First-principles data

Calculations on conduction electrons in FePTe [No. 14] with r²SCAN with spin–orbit coupling (remark: The undoped crystal's own electrons and holes change the coefficient by 10 μV/K or more up to 10¹⁹ per cm³ at 900 K, and the second set's often at heavier doping and lower temperature too. Those values hang on the gap, and on giving electrons and holes the same relaxation time. r2SCAN usually makes a gap too narrow) yield a thermopower S with 1e+18 carriers/cm³ at 900 K of -397 μV/K, a thermopower S with 1e+19 carriers/cm³ at 900 K of -610 μV/K, a thermopower S with 1e+20 carriers/cm³ at 900 K of -460 μV/K and a thermopower S with 1e+21 carriers/cm³ at 900 K of -263 μV/K. Calculations on conduction electrons in lead zirconate [No. 62] with HSE06 with spin–orbit coupling yield a thermopower S with 1e+18 carriers/cm³ at 900 K of -581 μV/K, a thermopower S with 1e+19 carriers/cm³ at 900 K of -386 μV/K, a thermopower S with 1e+20 carriers/cm³ at 900 K of -214 μV/K and a thermopower S with 1e+21 carriers/cm³ at 900 K of -101 μV/K. Calculations on holes in SrMg2BiSb [P3m1] with r²SCAN with spin–orbit coupling (remark: The undoped crystal's own electrons and holes change the coefficient by 10 μV/K or more up to 10¹⁸ per cm³ at 900 K, and the second set's often at heavier doping and lower temperature too. Those values hang on the gap, and on giving electrons and holes the same relaxation time. r2SCAN usually makes a gap too narrow. HSE06 gives these bands a gap of 0.86 eV) yield a thermopower S with 1e+18 carriers/cm³ at 900 K of 269 μV/K, a thermopower S with 1e+19 carriers/cm³ at 900 K of 354 μV/K and a thermopower S with 1e+20 carriers/cm³ at 900 K of 183 μV/K. With r²SCAN with spin–orbit coupling, we obtain for electrons in RuMo2Se4 [P-1] (remark: The undoped crystal's own electrons and holes change the coefficient by 10 μV/K or more up to 10¹⁸ per cm³ at 600 K and up to 10¹⁹ at 900 K, and the second set's often at heavier doping and lower temperature too. Those values hang on the gap, and on giving electrons and holes the same relaxation time. r2SCAN usually makes a gap too narrow. HSE06 gives these bands a gap of 0.85 eV) a thermopower S with 1e+18 carriers/cm³ at 900 K of -57 μV/K, a thermopower S with 1e+19 carriers/cm³ at 900 K of -247 μV/K, a thermopower S with 1e+20 carriers/cm³ at 900 K of -288 μV/K and a thermopower S with 1e+21 carriers/cm³ at 900 K of -118 μV/K.